When Ba2ZnSe3 (Pnma) is calculated with r2SCAN+rVV10, the phonon-screened binding energy Eb of the lowest-energy exciton is 0.0515 eV, the phonon-screened radius of the lowest exciton is 13.1 Å, the energy below which phonons contribute 90% of the ionic screening is 27 meV, the relative decrease in lowest-exciton binding energy from ionic screening is 53 % and the ratio of direct exciton binding energy to highest polar phonon energy is 1.87.